Simulation summary

compound & space group & system & functional & remark & result \\
\hline
amorphous indium gallium zinc oxide with an atomic ratio of In:Ga:Zn = 2:3:1 & - & In atom (bonded to 5 O at 2.04 to 2.32 Å), non-defective cell, melt-quench realization 4 & HSE06 on r2SCAN geometries & such values missed their lab check, which had only other elements; a learned potential made the glass & C_Q(¹¹⁵In) -58 MHz \\
Ge vacancy near the SiO$_2$/Si$_{0.5}$Ge$_{0.5}$(001) interface (Si$_{0.5}$Ge$_{0.5}$ strained to Si) & - & d$_{int}$ = 6.4 Å in Si$_{0.5}$Ge$_{0.5}$ (interface #1), 1NN shell: 2 Ge, 2 Si & HISS & one site in one model; a nearby site is lower; a lower state of another sort isn't counted; the same calculation in HSE06 missed its lab check & effective U for charge state 0 0.54 eV; effective U for charge state -1 0.39 eV; effective U for charge state -2 0.43 eV \\
Si & - & $\mathrm{Cl_{i}}$-$\mathrm{Se_{Si}}$ associate, charge 0, spin 1/2, about Cs symmetry, nucleus: Se with 3 Si at 2.41 to 2.47 Å and 1 Cl at 2.69 Å, part of the defect, 2.46 Å from the atom with the most spin & DFT-HSE06 & probably depends on the cell's size; sensitive to the k-mesh; the isotropic part lacks core polarization; in a test radical the isotropic part was over 25% off the all-electron value & A$_{iso}$(⁷⁷Se) 425 MHz; uniaxial hyperfine parameter (A∥ − A$_{iso}$)/2 of selenium-77 25.3 MHz \\
bare a-HfO$_2$ & - & ligand transfer O* + SOCl2 → O-SOCl* + Cl*, which hands Cl to a top Hf atom (originally bonded to 5 O), periodic surface cell, 1.19 nm² in area & ωB97M-V//r2SCAN+rVV10 & not checked against measurements; one patch of a glass that a learned potential made; other bonds change too & reaction energy ΔE$_r$ from the isolated reactants to the product -3.86 eV \\
amorphous In-Ga mixed oxide with a molar In-to-Ga ratio of 3:1 & - & O atom (bonded to 2 In and 1 Ga; 2.95 Å from the defect) at an O vacancy (charge 0; the missing O was bonded to 3 In; nearest metals In at 1.6 Å, In at 1.8 Å, In at 2.3 Å, Ga at 3.6 Å and In at 3.8 Å) & HSE06 on r2SCAN geometries & such values missed their lab check; a learned potential made the glass & ¹⁷O C_Q 6.59 MHz \\
first intermediate in the aqueous cleavage of the Si-O bond of Si(OH)3-OSO2OH (a cluster model of SiO2 in sulfuric acid) by H3PO4 with H3O⁺ & - & 3 further explicit waters, etchant at 1 mol/L, its parts already together, associative path; at this point: adduct & ωB97M-V/SMD//B3LYP-D4 & - & Wiberg bond index (WBI) for the Si-O bond to the departing group 0.62; IAO charge on the central Si atom 1.90 e; IAO charge on the leaving O -0.95 e \\
amorphous InGaZnO$_4$ with 6.9 OH groups/nm² & - & surface O atom (bonded to Ga and In, and to Sn of the adsorbate; 0.4 Å below the adsorbate-free surface's top heavy atom) beside the adsorbed product of the step O-H* + O-Sn(NMe2)3* → (O)2Sn(NMe2)2* + HNMe2 (earlier: Sn(NMe2)4 binds at O-H and loses NMe2 as HNMe2), adsorbed at an areal density of 0.86/nm² & r2SCAN ΔSCF on r2SCAN+rVV10 geometries & its lab check passed, but had no case like this; one small patch, and a learned potential made the glass; the surface is metastable, as it has a lower form; the product may have lower forms & O 1s binding energy (referenced to the vacuum level of the adsorbate-free surface, calibrated to one measured line) 535.11 eV; binding energy offset of the oxygen 1s photoemission peak from the substrate's own peak 0.57 eV; O 1s initial-state shift vs. the substrate line 0.38 eV; screening component of the substrate-referenced oxygen 1s binding-energy shift 0.19 eV \\
antipolar orthorhombic (Pbca) ZrO2 with Y on 6.25% of the cation sites and Nb on 6.25% of the cation sites & - & clamped to the polar phase's (001) plane at +2% biaxial strain, in its own lowest orientation, one quasi-random Zr28Y2Nb2O64 cell & r2SCAN+rVV10 & - & effective coordination number of yttrium 6.9; mean bond length of yttrium atoms 2.284 Å; effective coordination number of zirconium 6.7; mean bond length of zirconium atoms 2.162 Å; effective coordination number of niobium 6.6; mean bond length of niobium atoms 2.062 Å \\
reaction SiH$_3$N(CH$_3$)$_2$* → SiH$_2$N(CH$_3$)$_2$* + H* on Ru/Si-terminated CsCl-type RuSi(110) with 6.2 CO per nm² preadsorbed & - & slab area 0.97 × 10⁻¹⁴ cm² per cell & r2SCAN+rVV10//rev-vdW-DF2 & the same calculation in rev-vdW-DF2 missed its lab check on clean surfaces' barriers; the surface itself rearranges; an adsorbed state may be short-lived & intrinsic activation energy of the surface step, from the adsorbed reactant 0.64 eV \\
amorphous In-Ga oxide (In:Ga = 1:5) & - & O atom (bonded to 1 In and 2 Ga; 2.79 Å from the defect) at an O vacancy holding one H (charge +1; as H on metal; the missing O was bonded to 1 In and 2 Ga; nearest metals Ga at 1.6 Å, Ga at 2.0 Å, In at 2.5 Å, Ga at 3.3 Å and Ga at 3.6 Å) & HSE06 on r2SCAN geometries & such values missed their lab check; a learned potential made the glass & ¹⁷O C_Q 4.40 MHz \\
short-circuited metal-insulator-metal stack (metal: Mo(110), insulator: wurtzite Al$_{0.67}$Sc$_{0.33}$N(0001)) & - & 8 cation planes thick, ordered alloy with zigzag chains of the rarer cation, bcc Mo strained to fit the film, abrupt single-domain model, with 1/3 H added for each outermost cation at its top interface, polarized toward the top interface & TASK on r2SCAN+rVV10 geometries & the same calculation in HSE06 missed its lab check & conduction-band offset from the electrode Fermi level (P away from the interface) 1.42 eV; electron injection barrier at the electrode to which the polarization points 1.74 eV; hole Schottky barrier height with polarization pointing away from the interface 2.58 eV; E$_F$ − E$_V$ at the interface that the polarisation points towards 2.26 eV \\
reaction SiH$_3$I* → SiH$_2$I* + H* on Si-terminated ZrSi$_2$(021) (axes c < a < b) & - & - & harmonic transition-state theory on optB88-vdW//rev-vdW-DF2 & the same calculation in rev-vdW-DF2 missed its lab check on barriers; a pose with a barely broken bond is lower & common logarithm of the rate constant of the back reaction in s⁻¹ per site, at 300 °C and unit coverages 0.8 \\
polar orthorhombic (Pca21) Hf0.5Zr0.5O2 with Tb on 6.25% of the cation sites and compensating vacancies on 1.56% of the O sites & - & stress-free, one quasi-random Hf15Zr15Tb2O63 cell, lowest unconstrained path found for polarization reversal in 32 formula units & r2SCAN+rVV10 & not checked against measurements & polarization reversal barrier 42.0 meV per formula unit \\
H interstitial at SiO$_2$/polar Al$_{0.25}$Ga$_{0.75}$N interfaces & - & 0.0 Å into the amorphous SiO2 from interface 2, the N face, (000-1), of Al0.25Ga0.75N against SiO2, bonded to 1 O at charge +1, bonded to 1 N at charge -1, Fermi level at the VBM of Al0.25Ga0.75N, against H2 molecules & DFT-HSE06 & one site in one model; its depth differs with its charge; not checked against measurements & formation energy (q = +1) -2.46 eV \\
Mo$_2$C & Pbcn & decohesion between adjacent (010) planes, ζ-Fe$_2$N structure, a < c < b, separation between layers 1.54 Å apart, Mo+C terminations on each side & DFT-r2SCAN & r2SCAN probably overstates the clean faces' magnetism & unrelaxed separation energy at an opening displacement of 0.15 Å 0.202 J/m²; unrelaxed separation energy at an opening displacement of 0.3 Å 0.693 J/m²; unrelaxed separation energy at an opening displacement of 0.45 Å 1.336 J/m²; unrelaxed separation energy at an opening displacement of 0.6 Å 2.042 J/m²; unrelaxed separation energy at an opening displacement of 0.8 Å 2.979 J/m²; unrelaxed separation energy at an opening displacement of 1.05 Å 4.041 J/m² \\
post-reactive complex in the gas-phase reaction of HfF$_3$I with HI to give HfF$_2$I$_2$ and HF & - & multiplicity = 1 & ωB97X-D3(BJ) & - & hydrogen–fluorine distance for the bond that the reaction forms 0.95 Å; Mayer bond index of the H-F bond that the reaction creates 0.87 \\